Calculated properties

| Compound | Case | Functional | Remark | Molecular adsorption energy (negative if bound) [eV] |
|---|---|---|---|---|
| a-SiO2 with an OH site density of 4.1 sites/nm² | bis(dimethylamino)dimethylsilane adsorbed, A = 1.45 nm² per cell | ωB97M-V//r2SCAN+rVV10 | not checked against measurements; one patch of a glass that a learned potential made; the slab has a lower form | -1.21 |